DFT-r2SCAN predicts that the Ti-terminated C49 TiSi2(010) / 4 atomic planes of hcp Ru(0001) / Ti-terminated C49 TiSi2(010) junction (layers named in order from the bottom, domain matching 6:12:6 in surface cells, strain within 2.4%, close-packed rows offset in azimuth by 13° then 13° relative to the preceding layer) (remark: an idealized interface) has a sum of net atomic Bader charges in the bottom TiSi2 per unit area of 3.9 e/nm², a net Bader charge of the Ru normalized to interface area of -7.8 e/nm² and a net Bader charge per area of the upper TiSi2 of 3.9 e/nm².
r²SCAN+rVV10 gives RuO4 adsorbed on hydroxylated monoclinic ZrO2(-111), with 4.5 bridging OH per nm² (coverage 0.75 per nm², intact) (remark: a bond of the surface opens) a shortest O_ads–Zr_surf bond distance of 2.18 Å, a shortest Ru_ads–O_surf bond distance of 2.12 Å, a shortest donor-H-to-acceptor distance in O-H···O hydrogen bonds from the surface of 1.83 Å and a largest change in ruthenium-oxygen bond length on adsorption of 0.113 Å.
HSE06 ΔSCF on r²SCAN geometries gives an O atom (neighbours Ga at 1.88 Å (which has 4 O), Zn at 2.04 Å (4 O), Zn at 2.04 Å (5 O), In at 2.14 Å (5 O)) in amorphous InGaZnO4 (sample 6, generated by quenching, no defect introduced) (remark: not checked against measurements; a learned potential made the glass) a XPS chemical shift ΔEb of the O 1s level relative to its mean in the defect-free film of 0.70 eV.
rev-vdW-DF2 on r²SCAN+rVV10 geometries gives single K atom on suspended monolayer h-BN with a six-atom nanopore (one ring missing) (remark: the same calculation in r2SCAN+rVV10 missed its lab check) an Eb at the lowest-energy site, relative to the free atom (positive = bound) of 3.00 eV and an energy change from an adatom on the pristine sheet to the most stable site of -2.78 eV.